diyttrium tritelluride (R-3m, rhombohedral) by HSE06 hybrid DFT -> theoretical energy band gap 1.51 eV
Mg10Ni3O16 (Cm, monoclinic) by HSE06 hybrid DFT -> theoretical energy band gap 1.94 eV
Ba3AgCdS3F3 (C222, orthorhombic) by G0W0 with spin-orbit coupling -> theoretical energy band gap 3.55 eV
PdPtB (P2_12_12_1, orthorhombic) by r2SCAN meta-GGA -> theoretical energy band gap 0.00 eV